First-principles data

PbI2/WSi2N4 van der Waals heterostructure | r²SCAN+rVV10 with HSE06 band edges (remark: this method failed a lab check: barrier for holes) | valence band discontinuity ΔEv (positive if higher in WSi2N4) 1.11 eV
Bi2Te2Se on In2Se3-oct | r²SCAN+rVV10 with HSE06 band edges (remark: this method failed a lab check: barrier for holes) | valence band discontinuity ΔEv (positive if higher in In2Se3-oct) -1.05 eV
NaTaO3/SrHfO3, coherently strained to (001)-oriented KTaO3 | a dielectric-dependent hybrid + spin-orbit coupling | valence band discontinuity ΔEv (positive if higher in NaTaO3) 0.242 eV | theoretical Eg(NaTaO3) 4.06 eV | theoretical Eg(SrHfO3) 6.31 eV
R-3m Bi2Te3(0001)/P63/mmc K3P(10-10) | r²SCAN+rVV10 | ideal work of separation (W_sep) 0.483 J/m² | shortest interatomic distance across the interface 2.52 Å | interfacial dipole energy 2.21 eV